Simulation summary

Within GGA-PBEsol, the (10-10) surface of ZrTiMn4 in P-3m1 (4.1 Å film) (remark: doubtful) is found to have a density of states within about 0.2 eV of the Fermi level of 1.440 states/eV per atom, a spin polarisation near the Fermi level of -3.15 % and a largest spin moment on one atom of 3.328 μB.
Within GGA-PBEsol, Au₄Cu₃ in I4/mmm is found to have a density of states within about 0.4 eV of the Fermi level of 0.297 states/eV per atom.
Within r2SCAN+rVV10, the (010) surface of VPd5 in Cmmm (22.8 Å film) is found to have a density of states within about 0.2 eV of the Fermi level of 0.963 states/eV per atom, a spin polarisation near the Fermi level of 42.61 % and a largest spin moment on one atom of 1.590 μB.
A neutral N interstitial in Sc3TiN4 in Cmmm (32-atom cell) was studied in HSE, where its density of states within about 0.4 eV of the Fermi level equals 0.152 states/eV per atom.
Within r²SCAN, Bi on the Te site (site 1 of 3) in CdMg₂Te₃ in Cc (1/18 substitution) is found to have a lattice constant a of 7.918 Å, a lattice constant b of 13.83 Å, a lattice constant c of 8.000 Å, a mean distance from the doped site to its 4 nearest neighbours of 2.898 Å and a change in volume per atom of 0.591 %.
Within HISS, the (112̄0) surface plane of BaO₆RhTe in P312 (7.8 Å thick layer) is found to have a theoretical band gap of 0.00 eV.
P on the O site in rhombohedral barium bismuthate (1/18 substitution) was studied in GGA-PBEsol, where its density of states within about 0.4 eV of the Fermi level equals 0.185 states/eV per atom.
Cs₂Fe₄P₃Sb in Amm2 was studied in PET-OMat-S (machine-learned potential), where its bulk modulus equals 35 GPa.
A (110)-oriented slab of indium antimonide (thickness ~8 Å, N replacing the outermost Sb atoms) was studied in GGA-PBEsol, where its mean distance to the nearest neighbour equals 2.660 Å, its height between the outermost atoms equals 7.090 Å and its distance from a replaced site to the nearest atom of the rest of the film equals 2.326 Å.
Within optB88-vdW, an isolated sheet of HfS₆Zr₂ in R3̄ (2L) is found to have an electron affinity of 5.52 eV.
Within r²SCAN, the (101) surface of ScPd5Zn4 in P4/mmm (9.3 Å film) is found to have a theoretical band gap of 0.00 eV.
The (100) surface plane of Se₄VZr in P2₁ (11.1 Å thick layer) was studied in HSE, where its net moment equals 0.18 μB per atom.